Simulation summary

boron nitride (space group F-43m), B primary knock-on atom (PKA), struck atom bonded to 4 N, 97.2 eV transferred, single event, 184 atoms per cell, 0 K, initial momentum along [-1 0.15 0.55], 46° off the direction to a bonded atom, N lying 2.9 Å downrange at a lateral offset of 0.7 Å
functional: r²SCAN molecular dynamics
PKA kinetic energy at t = 23.05 fs: 1.72 eV
PKA kinetic energy at t = 34.42 fs: 0.65 eV
PKA kinetic energy at t = 51.45 fs: 0.84 eV
PKA kinetic energy at t = 76.62 fs: 0.06 eV
PKA kinetic energy at t = 114.61 fs: 0.66 eV
PKA kinetic energy at t = 172.57 fs: 0.78 eV

ordered In0.5Ga0.5As, As primary knock-on atom (PKA), CuAu-ordered zinc blende, PKA bonded to 2 Ga and 2 In, 144-atom supercell, 0 K, recoil along [0.53 -1 -0.79], 57° from the nearest bond direction, impact parameter 1.5 Å to the In atom 4.7 Å ahead, single trajectory at E_PKA = 11.9 eV
functional: r²SCAN molecular dynamics
PKA kinetic energy at t = 62.29 fs: 3.88 eV
PKA kinetic energy at t = 92.08 fs: 1.82 eV
PKA kinetic energy at t = 135.87 fs: 0.68 eV
PKA kinetic energy at t = 203.37 fs: 0.62 eV
PKA kinetic energy at t = 300.87 fs: 0.02 eV
PKA kinetic energy at t = 450.87 fs: 0.23 eV

diantimony tritelluride, Te primary knock-on atom (PKA), tetradymite structure, PKA bonded to 6 Sb, 140-atom supercell at 0 K, r2SCAN+rVV10 lattice constants, recoil direction [-0.35 1 -0.65 0.03], 36° off the nearest bond direction, impact parameter 0.9 Å to the Te atom 4.2 Å ahead, single trajectory at a PKA energy of 10.9 eV
functional: r²SCAN molecular dynamics
PKA kinetic energy at t = 880.35 fs: 0.48 eV
PKA kinetic energy at t = 1322.85 fs: 0.02 eV

SiO2, recoiling Si atom, α-quartz structure, bonded to 4 O, 180-atom cell at 0 K, kicked along [-0.06 -0.94 1 0.29], 48° from pointing at a bonded neighbour, on a line that passes 1.2 Å from the O atom 1.1 Å ahead, one trajectory after a recoil of 35.7 eV
functional: r²SCAN molecular dynamics
PKA kinetic energy at t = 37.63 fs: 5.96 eV
PKA kinetic energy at t = 55.69 fs: 1.75 eV
PKA kinetic energy at t = 81.59 fs: 0.91 eV
PKA kinetic energy at t = 122.85 fs: 0.06 eV
PKA kinetic energy at t = 186.17 fs: 0.47 eV
PKA kinetic energy at t = 275.55 fs: 0.35 eV

SiC (space group P63mc), recoiling C atom, 4H polytype, on one of the polytype's inequivalent sites, bonded to 4 Si, 192-atom cell at 0 K, kicked about 3° off [0001], 68° from pointing at a bonded neighbour, on a line that passes 0.2 Å from the Si atom 3.1 Å ahead, one trajectory after a recoil of 97.2 eV
functional: r²SCAN molecular dynamics
PKA kinetic energy at t = 23.91 fs: 10.03 eV
PKA kinetic energy at t = 35.94 fs: 0.86 eV
PKA kinetic energy at t = 55.07 fs: 1.35 eV
PKA kinetic energy at t = 81.55 fs: 0.47 eV
PKA kinetic energy at t = 120.92 fs: 0.65 eV
PKA kinetic energy at t = 180.2 fs: 1.08 eV